* aluminum and niobium co-doped HfO2, monoclinic P21/c polymorph, 3.12% and 3.12% of cation sites respectively, unstressed, disorder represented by a single Hf30AlNbO64 quasirandom cell: r2SCAN+rVV10 lattice angle β 99.1 °, cell volume per cation 34.02 Å³
* adsorbate-free Rh (111) facet, surface Rh atom (bonded to 9 Rh, and to As of the adsorbate; 0.1 Å above the adsorbate-free surface's top heavy atom) beside intact adsorbed AsH3, coverage = 1.01/nm2: r2SCAN on r2SCAN+rVV10 geometries (remark: at best metastable, as a reacted form is lower) Bader atomic charge q(Rh) in the electronic ground state -0.13 e, final-state Bader charge of Rh, including the core-hole charge -0.22 e
* the gas-phase ion-pair formation e⁻ + CF2ICF2I → CF2ICF2⁺ + I⁻ + e⁻, parent molecule: tetrafluoro-1,2-diiodoethane: CCSD(T)//ωB97X-D3(BJ) (remark: not checked against measurements) thermodynamic threshold energy at 0 K 7.76 eV
* amorphous In-Ga-Zn-O (In:Ga:Zn = 1:2:1), O atom (neighbours Ga at 1.96 Å (which has 5 O), In at 2.07 Å (5 O), In at 2.12 Å (6 O); 3.97 Å from the defect) at an O vacancy (charge 0; the missing O was bonded to 2 Ga and 1 Zn; nearest metals Zn at 1.6 Å, Ga at 1.6 Å, Ga at 1.6 Å, Ga at 3.1 Å and Ga at 3.3 Å): LAK on r2SCAN geometries (remark: such values missed their lab check; a learned potential made the glass) ¹⁷O quadrupole coupling constant (C_Q) 5.01 MHz, electric field gradient asymmetry parameter 0.77
* a-SiO2 surface covered with fluorine at 4.1 atoms/nm², reaction HfCl4 → HfCl3* + Cl* (opening one of the surface's Si-O bonds), A = 1.45 nm² per cell: r2SCAN+rVV10 (remark: not checked against measurements; one patch of a glass that a learned potential made; the slab has a lower form) ΔE_rxn (separated reactants → adsorbed products) -0.57 eV
* gas-phase dissociative ionization e⁻ + GaMe(iBu) → Ga(iBu) + CH3⁺ + 2 e⁻: r2SCAN-D4//ωB97X-D3(BJ) (remark: not checked against measurements) thermodynamic threshold energy at 0 K 11.67 eV
* unmodified HfO2(001) in the monoclinic phase, ordered monolayer of the amine C6H7N (R-NH2 → RNH2*, R = phenyl), 2-molecule cell, 3.79 molecules/nm²: optB88-vdW on rev-vdW-DF2 geometries (remark: not checked against measurements) reaction energy per molecule relative to the uncoated surface and gas-phase molecules (negative = favorable) -1.87 eV
* B segregated at the Σ3 (111)[1-10] symmetric tilt grain boundary in fcc Ir, lowest-energy site, one solute atom per 0.77 nm²: DFT (r2SCAN) shortest B-Ir distance from the solute 2.05 Å, Bader partial charge of the B impurity atom 0.39 e, Voronoi cell volume of the B solute 8.6 Å³
* the (21-31) twin boundary in WC-type MoP: DFT-PBEsol (remark: not checked against measurements) grain boundary energy 1.573 J/m2
* SiFCH3/Mo(110) adsorption system: RPBE//rev-vdW-DF2 (remark: the same calculation in rev-vdW-DF2 missed its lab check) formation energy referenced to gas-phase CH4, SiH4, HF and H2 -1.27 eV
* Fd-3m silicon host with lead impurities at 3.12% occupancy of the Si site (1.5×10²¹ cm⁻³), neutral dopants arranged periodically, fixed undoped r2SCAN cell, without spin-orbit interaction: DFT (r2SCAN) (remark: not checked against measurements) v_doped/v_undoped (conduction band velocity, supercell folding corrected, at the filling level for one electron per dopant) 1.01, unfolded CB spectral weight at EF assuming 1 e⁻ per dopant 96 %, contribution of lead orbitals to the conduction band at the hypothetical Fermi surface for one electron per dopant 4.8 %, wavefunction weight of the undoped conduction band on the replaced atom, at the nominal Fermi level for one electron per impurity atom 3.1 %
* bare (100)-oriented silicon surface with asymmetric dimers in a primitive (2×2) pattern, Zr atom (bonded to 4 Cl, and to 2 Si of the surface) of intact adsorbed ZrCl4, coverage = 0.85/nm2: PBEsol ΔSCF on r2SCAN+rVV10 geometries (remark: its lab check passed, but had no case like this; partly dissociated, with a bond stretched by over 18%; its calibration, in a metal, may not carry over; at best metastable, as a reacted form is lower; less sure, as electrons probably drifted into a level that the hole pulls down; less sure for a transition metal in a compound) Zr 3d5/2 binding energy (referenced to the vacuum level of the adsorbate-free surface, calibrated to one measured line) 185.56 eV